Simulation summary

We ran r²SCAN on the 60° perfect dislocation in GaP (F-43m, no. 216) (Burgers vector 1/2⟨110⟩, line along ⟨110⟩, glide plane (111), core structure: glide set, with a 5/7 ring and a single period, dipole array with cores 19 Å apart) (remark: not checked against measurements) and found that its core energy (core radius b, mean of the Ga and P cores) is 0.360 eV/Å, its line energy (core and elastic parts, mean of the Ga and P cores) is 1.095 eV/Å, its prelogarithmic elastic factor is 0.518 eV/Å and its excess volume per unit length (mean of the Ga and P cores) is 1.2 Å³/Å.

We ran r²SCAN on the basal Shockley partial with an angle of 90° between its Burgers vector and line direction in SiC (P6_3mc, no. 186) (4H polytype, Burgers vector 1/3⟨1-100⟩, line along ⟨11-20⟩, glide plane (0001), core structure: glide set, with the single-period reconstruction, dipole array with cores 19 Å apart) (remark: not checked against measurements) and found that its core energy (core radius b, mean of the C and Si cores) is 0.656 eV/Å, its line energy (core, elastic and stacking fault parts, mean of the C and Si cores) is 1.469 eV/Å, its prelogarithmic elastic factor is 0.374 eV/Å and its excess volume per unit length (mean of the C and Si cores) is 0.4 Å³/Å.

We ran r²SCAN on the Frank partial of vacancy type in ZnSe (F-43m) (Burgers vector 1/3⟨111⟩, line along ⟨110⟩, fault plane (111), lowest core structure found, dipole array with cores 17 Å apart) (remark: not checked against measurements; a split core, whose energy depends on the cell) and found that its core energy (core radius b, mean of the Se and Zn cores) is 0.724 eV/Å and its line energy (core, elastic and stacking fault parts, mean of the Se and Zn cores) is 0.845 eV/Å.

When the Frank partial at the edge of a vacancy-type faulted loop in Ge (Fd-3m, no. 227) (Burgers vector 1/3⟨111⟩, line along ⟨110⟩, fault plane (111), core structure: 5/7 ring, with every atom fourfold, dipole array with cores 17 Å apart) is calculated with r²SCAN (remark: not checked against measurements; the cell has little or no gap, so it may not be converged), the core energy (core radius b) is 0.674 eV/Å and the line energy (core, elastic and stacking fault parts) is 0.985 eV/Å.

We ran r²SCAN on the perfect screw dislocation in CdTe (F-43m) (Burgers vector 1/2⟨110⟩, line along ⟨110⟩, core structure: shuffle set, in the middle of a six-membered ring, dipole array with cores 23 Å apart) (remark: not checked against measurements) and found that its core energy (core radius b) is 0.193 eV/Å, its line energy (core and elastic parts) is 0.350 eV/Å, its prelogarithmic elastic factor is 0.138 eV/Å and its excess volume per unit length is -1.1 Å³/Å.

We ran r²SCAN on the threading edge (a-type) dislocation in AlN (P63mc) (Burgers vector 1/3⟨11-20⟩, line along [0001], glide plane (1-100), core structure: 5/7 ring, dipole array with cores 18 Å apart) (remark: not checked against measurements; depends a little on where the elastic correction puts the line) and found that its core energy (core radius b) is 1.497 eV/Å.

When the 1/2⟨110⟩ pure edge dislocation in Pt (Fm-3m, no. 225) (Burgers vector 1/2⟨110⟩, line along ⟨112⟩, glide plane (111), dipole array with cores 25 Å apart) is calculated with PBEsol (remark: not checked against measurements; includes a splitting whose width the cell sets), the core energy (core radius b) is 0.091 eV/Å.